According to MACE-MPA-0 (machine-learned potential), monoclinic La2Ti2GeO9 (C2/m, no. 12) has a highest zone-centre vibration of the computed cell of 818.3 cm⁻¹.
According to PET-OMat-S (machine-learned potential), AlB2-type BaGa2 (P6/mmm) has a highest zone-centre vibration of the computed cell of 184.5 cm⁻¹.